Simulation summary

substrate-free 1L 2H-WSe2 with one Bi adatom | rev-vdW-DF2 (remark: not checked against measurements) | binding energy of the free neutral atom to the sheet (positive if bound): 0.34 eV